Computed values

Formula	Symmetry	System	Functional	Result
C2H6Hg2O6S2	C2/c, monoclinic	pressure: 6 GPa	r2SCAN+D3(BJ)	lattice constant a 14.08 Å; lattice constant b 7.738 Å; lattice constant c 8.449 Å; density 5.290 g/cm³; mean distance to the nearest neighbour 1.387 Å; change in volume -16.40 %
iron germanide Fe5Ge	P-3m1, trigonal	-	r2SCAN	lattice constant a 4.068 Å; lattice constant c 5.004 Å; density 8.149 g/cm³; mean distance to the nearest neighbour 2.472 Å